Computed values

a (1 0 0)-oriented Ga5NP3As surface (space group Imm2, orthorhombic) (7.5 Å film) was studied in r²SCAN0, where its calculated Eg equals 2.15 eV.